DFT results

Crystal & Case & Functional & Remark & Relative enthalpy ΔH at 298 K (isolated reactants taken as zero) [kJ mol⁻¹] \\
\hline
product complex of the gas-phase protolysis NiCp2 + CH3CH2OH → Ni(CH3CH2O)Cp + CpH & triplet spin state & PBE0-D3(BJ)//ωB97X-D3(BJ) & not checked against measurements & 56.8 \\
pre-reaction complex of the gas-phase ligand exchange TaHCl$_4$ + BH$_3$ → TaH$_2$Cl$_3$ + BH$_2$Cl & multiplicity: singlet & r2SCAN-D4//ωB97X-D3(BJ) & not checked against measurements & -145.4 \\
product complex of the gas-phase protolysis Cu(P(CH3)3)Cp + HCOOH → Cu(P(CH3)3)(HCOO) + CpH & multiplicity: singlet & PBE0-D3(BJ)//ωB97X-D3(BJ) & not checked against measurements & -48.4 \\
entrance-channel complex of the gas-phase WO(CH$_3$O)$_3$Cl + CH$_3$OH → WO(CH$_3$O)$_4$ + HCl protolysis & multiplicity: singlet & PBE0-D3(BJ)//ωB97X-D3(BJ) & not checked against measurements & -55.5 \\